DFT results

PtPdSe3S in C2/m, P-1 atomic arrangement with 46% mixed pairs
functional: r²SCAN+D3(BJ)
energy of formation: -0.39 eV/atom

intermetallic CaPb3 in Pm-3m
functional: MACE-MPA-0 (machine-learned potential)
bulk modulus: 36 GPa